DFT results

Sn2GeS2Se3Te, ultrathin sheet by PBE+D3(BJ) (remark: doubtful: it includes the strain energy of another functional's geometry) → enthalpy of mixing from the two-dimensional end members Sn3S2Se3Te and Ge3S2Se3Te of the same structure type 17.42 meV per atom